Calculated properties

Task: estimate the DFT-r2SCAN result for intermetallic GdCoGa2 (space group No. 65).
Answer: average atomic basin volume of gadolinium from Bader analysis 18.2 Å³, average atomic basin volume of cobalt from Bader analysis 15.8 Å³ and average atomic basin volume of gallium from Bader analysis 19.5 Å³